Computed values

* substrate-free ZrO2 film with a thickness of 8 cation layers, cut parallel to the (011) plane of the polar Pca21 crystal, polar axis c, in-plane lattice relaxed, with areas as cut, with 1 × (OH⁻ added on the positive face and H⁺ added on the negative face) per 38 Å² cell: r2SCAN+rVV10 (remark: not checked against measurements) polar displacement at the film centre normalised to bulk, projected on the bulk polarisation direction 114 %, magnitude of the in-plane cation–anion polar displacement at the film center 0.238 Å, cation off-centering with respect to the anion sublattice in the middle of the film, toward the positive face 0.229 Å
* substrate-free HfO2 film with a thickness of 8 cation layers, cut parallel to the (101) plane of the polar Pca21 crystal, polar axis c, with 1 × (OH⁻ added on the positive face and H⁺ added on the negative face) per 36 Å² cell: r2SCAN+rVV10 (remark: not checked against measurements) polar displacement at the film centre normalised to bulk, projected on the bulk polarisation direction 110 %, magnitude of the in-plane cation–anion polar displacement at the film center 0.217 Å, cation off-centering with respect to the anion sublattice in the middle of the film, toward the positive face 0.231 Å
* substrate-free Hf0.5Zr0.5O2 film with a thickness of 5 cation layers, cut parallel to the (111) plane of the polar Pca21 crystal, polar axis c, Hf and Zr in alternate planes, with 4 HF taken up on each face per 45 Å² cell: r2SCAN+rVV10 (remark: not checked against measurements) polar displacement at the film centre normalised to bulk, projected on the bulk polarisation direction 77 %, magnitude of the in-plane cation–anion polar displacement at the film center 0.227 Å, cation off-centering with respect to the anion sublattice in the middle of the film, toward the positive face 0.063 Å